DFT results

[PET-MAD-S 1.6 (machine-learned potential)] Ta₂V₂C₃ in R3m: mean atomic volume = 11.1 Å³ per atom